DFT results

formula	case	method	remark	result
clean Ru(0001) surface	reaction EtSH → SEt* + H* (by S-H scission; EtSH = ethanethiol), 1.01 nm² cell	optB88-vdW//r2SCAN+rVV10	not checked against measurements	reaction energy (from the separated reactants to the adsorbed products) -2.85 eV
dissociation of adsorbed Rh(CH3NC(CH3)NCH2) into Rh* and CH3NC(CH3)NCH2* on Rh(111)	-	optB88-vdW//rev-vdW-DF2	this method puts whole depositions too far uphill	reaction energy (each species adsorbed separately) -0.04 eV
the reaction Ti(N(CH3)2)2Cl* → Ti(N(CH3)2)2* + Cl* on N/Ti-terminated TiN(100)	-	rev-vdW-DF2	this method puts whole depositions too far uphill	reaction energy (each species adsorbed separately) 0.78 eV
Al(111) clean surface	reaction MoOCl4 → MoOCl3* + Cl* (dissociative adsorption), 1.10 nm² cell	rev-vdW-DF2//r2SCAN+rVV10	not checked against measurements	reaction energy (from the separated reactants to the product) -3.12 eV
surface reaction (CH3)3CNH2_ads → CH3C(CH2)(CH3)NH2_ads + H_ads on single-crystal Cu(111)	-	rev-vdW-DF2	not checked against measurements	reaction energy (each species adsorbed separately) 0.83 eV
amorphous HfO2 with 6.7 OH per nm²	reaction O-H* + HfCp2Me2 → O-Hf(C5H5)2Me* + CH4 (HfCp2Me2 = bis(cyclopentadienyl)dimethylhafnium) at a full inhibitor layer of acetylacetone (enol) (bound by Hacac + OH* → C5H7O2* + H2O; 3.3 per nm²), less one molecule per cell,, 1.19 nm² cell	ωB97M-V//r2SCAN+rVV10	not checked against measurements; one patch of a glass that a learned potential made	reaction energy (from the separated reactants to the adsorbed products) 0.06 eV
the reaction HCOOH* → COOH* + H* on Mo(110) precovered with 8.9 Cl per nm²	1.12 nm² cell	rev-vdW-DF2	not checked against measurements; the layer rearranges into a higher form than its reference, and a lower one may exist	reaction energy (each species adsorbed separately) 0.14 eV
adsorbate-free Si(001)-(2×1)	reaction SiHCl(g) → SiHCl* (addition to dangling bonds; the Si atom bridges the two sites) at neighbouring atoms of two dimers in one row (bare Ge and bare Ge), 2.36 nm² cell	r2SCAN+rVV10	not checked against measurements; a state with two lone dangling bonds may have a lower, spin-polarized form	reaction energy (from the separated reactants to the product) -2.91 eV